Simulation summary

Q: What does DD-PBE0 + transition-state theory with r²SCAN prefactors give for interstitial H in amorphous InGaZnO4 (168-atom sample no. 7) (remark: a learned potential made the glass; the activation energy is too high, to judge by measurements)?
A: The activation energy of the defect's diffusivity (charge +1, 100 to 400 °C) is 1.18 eV and the log10 of the diffusivity's Arrhenius prefactor in cm²/s (charge +1, 100 to 400 °C) is -1.7.

Task: estimate the DD-PBE0 + transition-state theory with r²SCAN prefactors result for interstitial H in amorphous In-Zn-O with an In/Zn atomic ratio of 1/2 (156-atom cell, configuration 2) (remark: a learned potential made the glass; the activation energy is too high, to judge by measurements; corrected for the glass's own relaxation).
Answer: activation energy of the defect's diffusivity (charge +1, 100 to 400 °C) 1.34 eV and log10 of the diffusivity's Arrhenius prefactor in cm²/s (charge +1, 100 to 400 °C) -1.3

Task: estimate the HSE06 + transition-state theory with r²SCAN prefactors result for an O vacancy in amorphous In-Ga-Zn oxide (In:Ga:Zn = 2:1:3) (162-atom sample no. 6) (remark: a learned potential made the glass; not checked against measurements).
Answer: activation energy of the defect's diffusivity (charge +2, 100 to 400 °C) 1.28 eV and log10 of the diffusivity's Arrhenius prefactor in cm²/s (charge +2, 100 to 400 °C) -1.5